Simulation summary

Within optB88-vdW, NaSbSe2 (C2/m) is found to have a median energy of optical excitations of 2.960 eV.

Within HSE06, SnPb5S3Te3 (No. 8) is found to have a median energy of optical excitations of 2.920 eV.

In2AlGaO6 (No. 8) was studied in HSE06+D3(BJ), where its median energy of optical excitations equals 11.14 eV.

Within HSE06, LaLu3W6O24 (No. 1) is found to have a median energy of optical excitations of 9.673 eV.

Within PBEsol, Pb8Se3Te5 (P2/m) is found to have a median energy of optical excitations of 2.015 eV.

CsKLi2TiSe4 (No. 3) was studied in r2SCANh, where its median energy of optical excitations equals 6.679 eV.

Within LDA, ramsdellite-type TiO2 is found to have a median energy of optical excitations of 5.308 eV.

Within PBEsol, K3NaH4S4 (No. 1) is found to have a median energy of optical excitations of 7.697 eV and an excess enthalpy over a mechanical mixture of Pmc21 KHS and Pmc21 NaHS of 4.716 meV/atom.